Simulation summary

As1 I1 Te1 (space group C2/m), arsenic-site antimony, 1/12 substitution | HSE06+D3(BJ) | calculated largest energy gap near the Fermi level: 1.006 eV | calculated energy gap between occupied and unoccupied states: 1.006 eV
Al3 B1 N2 P2 (space group P3m1), (11-20) facet, thickness t = 6.6 Å | DFT-PBEsol | ionisation energy: 5.20 eV
GdBi (space group Fm-3m), (001) surface, 15.7 Å film | CHGNet 0.3.0 (machine-learned potential) | surface energy per unit area: 0.25 J m-2
Al2 Hf2 Pt1 (space group P4/mbm), aluminum-site gallium, 1/16 substitution | r2SCAN+SOC (remark: doubtful: it includes the strain energy of another functional's geometry) | substitution energy: -0.08 eV
Pd1 Rh7 (space group Fm-3m), palladium-site cadmium, 1/4 substitution | DFT-PBEsol | DOS within ~0.4 eV of EF: 1.479 states/eV per atom
Co1 Fe2 Ni3 (space group Cmmm) | MEAM (force field) | VRH shear modulus G: 85.39 GPa | Young's modulus (Voigt–Reuss–Hill average): 222.9 GPa | polycrystalline Poisson's ratio ν (Hill average): 0.305 | polycrystalline P-wave velocity: 6.005 km/s | polycrystalline shear wave velocity: 3.179 km/s | elastic-constant Debye temperature TD: 470.7 K
Zn3SSeTe (space group Imm2) | DFT-r2SCAN | volume per atom: 23.4 Å³/atom
Nb1 Pt2 (space group Immm), platinum-site cadmium, 1/18 substitution | DFT-PBEsol (remark: doubtful) | substitution energy: 1.29 eV
Ti3VCN3 (space group R3m), (11-20) surface, 5.9 Å film | HSEsol | calculated band gap Eg: 0.00 eV
Ca1 Cu1 P2 (space group Cmcm), (100) facet, thickness t = 10.2 Å | DFT-r2SCAN | work function φ: 3.89 eV
Sr2Bi2O2S3 (space group C2/m), (010) surface, 5.9 Å film | DFT-PBEsol | ionisation energy: 3.66 eV
MgSnZn2O4 (space group Cm), neutral Zn vacancy (site 2 of 2), 32-atom cell, from the pure elements | DFT-PBEsol | E_form: 0.86 eV
Bi2 Pb3 S6 (space group P-1), neutral sulfur monovacancy (site 7 of 7), 44-atom simulation cell, with respect to the elemental phases | DFT (LDA) (remark: doubtful: it includes the strain energy of another functional's geometry) | E_form: 2.10 eV
Ag2 Ge1 S3 (space group Imm2) | PET-OMat-S (machine-learned potential) | E_form: -0.22 eV per atom; vs observed: Ag2 Ge1 S3 (Cmc21): formation enthalpy = -198 kJ/mol (298 K, EMF)
M-fergusonite LuNbO4, oxygen-site arsenic (4-fold site), 1/16 substitution | DFT-r2SCAN | cell spin magnetic moment: 1 Bohr magnetons | highest spin moment of any atom: 0.402 Bohr magnetons
Pd1 S1 (space group P63/mmc), (11-20) facet, thickness t = 9.0 Å | DFT-r2SCAN | DOS within ~0.2 eV of EF: 0.532 states/eV per atom